Calculated properties

Compound & Space group & Method & Calculated smallest direct band-gap energy E$_{g}$,dir [eV] \\
\hline
AsMg$_{2}$P$_{3}$Sn$_{2}$ & C2, monoclinic & r2SCAN+rVV10 & 1.57 \\